First-principles data

HISS predicts that Be2SnSiAs4 [No. 82] (under biaxial strain of -0.8% in the (110) plane) has a lowest ω_opt(Γ) (< 0 if imaginary) of 106.8 1/cm.

optB88-vdW gives Hf2ZrSeTe5 [No. 156] (at a pressure of 4 GPa) a volume per atom of 27.7 Å^3/atom.